Calculated properties

With HISS, we obtain for Pt7Mo (P-6m2) an average volume per atom of 15.0 Å^3/atom.
With r2SCAN, we obtain for RhKSe2 (R-3m) (-2% [0001] uniaxial strain) an average volume per atom of 22.6 Å^3/atom.